Computed values

Na3Fr2I5 (C2/m, no. 12) by PET-MAD-S 1.6 (machine-learned potential) => Hill shear modulus 5.92 GPa, Hill-averaged Young's modulus 15.47 GPa, νH 0.306, polycrystalline longitudinal elastic wave velocity vl 2.228 km s⁻¹, aggregate shear-wave velocity VS 1.177 km s⁻¹, Debye temperature derived from elastic moduli 110.4 K
In2Ga2Al3P7 (R3m), neutral Ga vacancy (site 2 of 2), 42-atom cell by PBEsol+SOC (remark: doubtful: the moment doesn't fit the electron count, so bands are partly filled on this k-mesh) => M_tot per cell 2.023 Bohr magnetons, maximum spin magnetic moment on a single atom 0.229 Bohr magnetons, magnitude of the largest atomic orbital magnetic moment 0.001 Bohr magnetons
Sn3Pt7 (C2/m, no. 12), (100) surface, 15.2 Å film by GGA-PBEsol => density of states within about 0.2 eV of the Fermi energy 0.328 states/eV per atom
Ni3Co3Cr2 (Fmmm, no. 69) by GGA-PBEsol (remark: doubtful) => K0 231 GPa
Zr2S3 (C2/m, no. 12), neutral missing S atom (V_S) (site 2 of 2), 30-atom cell by r2SCAN+D3(BJ)-ATM => density of states within about 0.4 eV of the Fermi energy 0.374 states/eV per atom
Cd2Mg2S3Te (P3m1, no. 156), (11-20) surface, 4.2 Å film by LDA (remark: doubtful: it includes the strain energy of another functional's geometry) => surface formation energy 0.45 J/m²
Bi4Mg2CaBa (Imma, no. 74) by r²SCAN => mixing enthalpy with respect to P4/nmm BaMgBi2 and P4/nmm CaMgBi2 14.12 meV atom⁻¹
ZnZr6Sb2 (P-62m, no. 189) by MACE-MPA-0 (machine-learned potential) => heat of formation -0.51 eV/atom
InAlSe2 (R3m) by r²SCAN => calculated highest occupied to lowest unoccupied eigenvalue gap 0.000 eV
CoW (R-3m, no. 166), (10-10) surface, 3.9 Å film by r²SCAN => surface formation energy 2.91 J/m²
BeHgMgS3 (P3m1, no. 156), (11-20) surface, 5.8 Å film by HSE06@PBE => electron affinity 3.41 eV
AgRuO4 (C2/c, no. 15), Mn substitutional on Ru (Mn_Ru), 1 in 4 by r²SCAN => lattice parameter a 7.196 Å, b lattice parameter 11.78 Å, unit cell dimension c 5.087 Å, ⟨d⟩ from the doped site to its 4 NNs 1.622 Å, relative change in mean atomic volume -1.229 %
scheelite-type WCaO4, Zr substitutional on Ca (Zr_Ca), 12.5% Zr by GGA-PBEsol => M_tot per cell 2 Bohr magnetons, maximum spin magnetic moment on a single atom 0.339 Bohr magnetons
ReSTe (P-1, no. 2), two-dimensional structure, 1 layer by TASK => electron affinity 3.84 eV
MoW9Ta2 (P-3m1, no. 164), (10-10) surface, 11.6 Å film by HSE06 => density of states within about 0.2 eV of the Fermi energy 0.376 states/eV per atom
Zn3TiSc2 (P4/mmm, no. 123) by PET-MAD-S 1.6 (machine-learned potential) => K0 81 GPa
ZnSrO2 (Pna21, no. 33), (010) surface, 10.8 Å film by MACE-MPA-0 (machine-learned potential) => surface formation energy 0.66 J/m²
YRuZn2 (I4/mmm), neutral Y-on-Zn antisite, 32-atom cell, from the pure elements by optPBE-vdW (remark: doubtful: it includes the strain energy of another functional's geometry) => formation enthalpy 1.50 eV
Eu2H3Br (P-3m1, no. 164), neutral He interstitial defect (He_i), 24-atom cell by PBEsol+SOC (remark: doubtful) => M_tot per cell 55.69 Bohr magnetons, maximum spin magnetic moment on a single atom 6.598 Bohr magnetons, magnitude of the largest atomic orbital magnetic moment 0.136 Bohr magnetons
Al6W5 (Cmmm, no. 65) by r²SCAN => cell volume per atom 15.1 Å^3/atom
TiSb3P (Pm) by SevenNet-0 (machine-learned potential) => heat of formation -0.23 eV/atom
CoRuSc4 (I422, no. 97), (100) surface, 6.3 Å film by MACE-MPA-0 (machine-learned potential) => surface formation energy 0.99 J/m²
NiRu4V3 (I4/mmm, no. 139), (100) surface, 4.2 Å film by HSE06 => electron work function 4.80 eV
Ga2Ir2La (P4/nmm, no. 129), (100) surface, 4.3 Å film by BLYP => density of states within about 0.2 eV of the Fermi energy 0.477 states/eV per atom